Simulation summary

compound & space group & system & functional & defect formation energy at mid-gap under the most favorable growth conditions [eV] \\
\hline
SiSe$_2$ (silicon(IV) selenide) & Pna2$_1$ & point defect Al$_{\mathrm{Si}}$ & the study of a defect (r²SCAN, against HSE06's band edges, with one trapped carrier's self-interaction removed) & -0.13 \\
Be$_2$SiS$_2$Cl$_4$ & Ibam & point defect Al$_{\mathrm{Si}}$ & the study of a defect (r²SCAN+rVV10, against HSE06's band edges, with one trapped carrier's self-interaction removed) & 0.42 \\